| Crystal | Case | Method | Minimum N-W distance from the solute [angstrom] | Q_Bader(N solute) [e] | Voronoi volume of the N solute [Å³] |
|---|---|---|---|---|---|
| N at the bcc W Σ9 (114)[1-10] symmetric tilt GB | preferred segregation site, areal solute density 1/0.85 nm⁻² | DFT (r2SCAN) | 2.04 | -1.55 | 11.5 |